DFT results

compound  system  theory  remark  nearest-neighbour distance from Bi [angstrom]
an extra Bi atom in hydrogenated amorphous silicon nitride (SiN:H) with 20% H  charge +1, mean over cells' lowest sites  DFT (r2SCAN)  this method missed its lab check; the glass is a bond-switching model; the guest binds to a flaw of the glass in some cells  2.12